DFT results

r²SCAN gives a C-for-O substitution complexed with a missing O atom in monoclinic HfO2 (on O bonded to 4 Hf at 2.20 Å on average and O bonded to 3 Hf at 2.08 Å on average, magnetization 1 μB per cell at charge +1 and 0 μB per cell at charge 0) (remark: one charge is never the lowest (negative U); the host also self-traps holes; such values missed their lab check) an emission width at 0 K (hole capture at charge 0) of 0.46 eV.